Computed values

formula  case  theory  remark  result
isolated Co adatom on Ir(100)  -  r²SCAN+rVV10  this method missed its lab check on metal adatoms  energy change on adsorbing an isolated atom on the surface (negative if bound) -5.058 eV
the gas-phase dissociation Te(tBu) → Te + tBu  -  r²SCAN-D4//ωB97X-D3(BJ)  not checked against measurements  bond dissociation energy D_0 1.81 eV
bare α-Al2O3(0001)  Cl atom (bonded to Al of the surface) of reacted SiCl4 (split into Cl3Si (on Al and O) and Cl (on Al)), coverage 0.73 per nm²  r²SCAN ΔSCF on r²SCAN+rVV10 geometries  not checked against measurements; other products may be lower  Cl 2p3/2 XPS chemical shift referenced to the Cl atom bonded to Si in the free SiCl4 molecule -3.86 eV; initial-state Cl 2p3/2 chemical shift referenced to Si-bonded Cl in the free SiCl4 molecule -3.10 eV; final-state term of ΔBE(Cl 2p3/2) vs. gas-phase SiCl4 (reference Cl bonded to Si) -0.76 eV
gaseous Se(NMe2)  name: (dimethylamido)selenium  binary-encounter-Bethe (BEB) theory on Hartree-Fock orbitals with an ωB97M-V threshold  not checked against measurements  maximum total electron ionization cross section σ_max 11.9 Å²; electron impact energy at maximum σ_ion 68 eV